First-principles data

La5Al2Bi (I4/mcm) / r2SCAN (remark: metallic, and in good metals electrons carry most of the heat) / bulk over shear modulus: 2.35 / longitudinal sound speed: 3.33 km/s / transverse sound speed: 1.74 km/s / mean sound speed: 1.94 km/s / Debye temperature: 182 K / minimum lattice thermal conductivity: 0.37 W/(m K)
SrLaSn6 (P4/mmm, tetragonal) / r2SCAN (remark: metallic, and in good metals electrons carry most of the heat) / bulk over shear modulus: 1.87 / longitudinal sound speed: 3.58 km/s / transverse sound speed: 2.00 km/s / mean sound speed: 2.23 km/s / Debye temperature: 218 K / minimum lattice thermal conductivity: 0.46 W/(m K)
Zr2TiNi4As4 (Pm, monoclinic) / r2SCAN (remark: metallic, and in good metals electrons carry most of the heat) / bulk over shear modulus: 2.00 / longitudinal sound speed: 5.72 km/s / transverse sound speed: 3.13 km/s / mean sound speed: 3.49 km/s / Debye temperature: 417 K / minimum lattice thermal conductivity: 1.1 W/(m K)
Ru4AlSi3 (I4/mmm, tetragonal) / r2SCAN (remark: metallic, and in good metals electrons carry most of the heat) / bulk over shear modulus: 2.14 / longitudinal sound speed: 7.13 km/s / transverse sound speed: 3.82 km/s / mean sound speed: 4.27 km/s / Debye temperature: 548 K / minimum lattice thermal conductivity: 1.5 W/(m K)
V2Pt9Ga (P4/mmm) / r2SCAN (remark: metallic, and in good metals electrons carry most of the heat) / bulk over shear modulus: 2.59 / longitudinal sound speed: 4.58 km/s / transverse sound speed: 2.31 km/s / mean sound speed: 2.59 km/s / Debye temperature: 314 K / minimum lattice thermal conductivity: 0.85 W/(m K)
InWOF2 (P4/mmm, tetragonal) / r2SCAN+U / bulk over shear modulus: 3.83 / longitudinal sound speed: 4.44 km/s / transverse sound speed: 1.95 km/s / mean sound speed: 2.20 km/s / Debye temperature: 266 K / minimum lattice thermal conductivity: 0.76 W/(m K)
Ba4OF6 (P42/nmc, tetragonal) / r2SCAN / bulk over shear modulus: 2.73 / longitudinal sound speed: 4.21 km/s / transverse sound speed: 2.09 km/s / mean sound speed: 2.34 km/s / Debye temperature: 251 K / minimum lattice thermal conductivity: 0.60 W/(m K)
La2GeS (I41/amd, tetragonal) / r2SCAN+rVV10 (remark: metallic, and in good metals electrons carry most of the heat) / bulk over shear modulus: 1.67 / longitudinal sound speed: 4.68 km/s / transverse sound speed: 2.70 km/s / mean sound speed: 3.00 km/s / Debye temperature: 294 K / minimum lattice thermal conductivity: 0.61 W/(m K)
V3CoNi4 (I4/mmm, tetragonal) / r2SCAN (remark: metallic, and in good metals electrons carry most of the heat) / bulk over shear modulus: 2.19 / longitudinal sound speed: 6.57 km/s / transverse sound speed: 3.50 km/s / mean sound speed: 3.91 km/s / Debye temperature: 519 K / minimum lattice thermal conductivity: 1.5 W/(m K)
TiTaTe4 (P2/m) / r2SCAN+rVV10 (remark: metallic, and in good metals electrons carry most of the heat) / bulk over shear modulus: 1.42 / longitudinal sound speed: 2.92 km/s / transverse sound speed: 1.76 km/s / mean sound speed: 1.94 km/s / Debye temperature: 192 K / minimum lattice thermal conductivity: 0.39 W/(m K)
LaMgAuP2 (P3m1) / r2SCAN / bulk over shear modulus: 1.89 / longitudinal sound speed: 4.55 km/s / transverse sound speed: 2.54 km/s / mean sound speed: 2.83 km/s / Debye temperature: 301 K / minimum lattice thermal conductivity: 0.69 W/(m K)
Sm3NS3 (Pnma) / r2SCAN / bulk over shear modulus: 1.91 / longitudinal sound speed: 4.35 km/s / transverse sound speed: 2.42 km/s / mean sound speed: 2.69 km/s / Debye temperature: 284 K / minimum lattice thermal conductivity: 0.64 W/(m K)
CrF3 (P4/mbm) / r2SCAN+U / bulk over shear modulus: 1.41 / longitudinal sound speed: 6.60 km/s / transverse sound speed: 3.99 km/s / mean sound speed: 4.41 km/s / Debye temperature: 556 K / minimum lattice thermal conductivity: 1.5 W/(m K)
Ba3As2S8 (R-3m, rhombohedral) / r2SCAN+rVV10 / bulk over shear modulus: 2.13 / longitudinal sound speed: 4.20 km/s / transverse sound speed: 2.26 km/s / mean sound speed: 2.52 km/s / Debye temperature: 252 K / minimum lattice thermal conductivity: 0.55 W/(m K)
Gd4PdCd (F-43m, cubic) / r2SCAN (remark: metallic, and in good metals electrons carry most of the heat) / bulk over shear modulus: 2.27 / longitudinal sound speed: 3.19 km/s / transverse sound speed: 1.68 km/s / mean sound speed: 1.88 km/s / Debye temperature: 185 K / minimum lattice thermal conductivity: 0.40 W/(m K)
ZrNiSi2 (Cmcm) / r2SCAN (remark: metallic, and in good metals electrons carry most of the heat) / bulk over shear modulus: 2.12 / longitudinal sound speed: 6.84 km/s / transverse sound speed: 3.68 km/s / mean sound speed: 4.11 km/s / Debye temperature: 501 K / minimum lattice thermal conductivity: 1.3 W/(m K)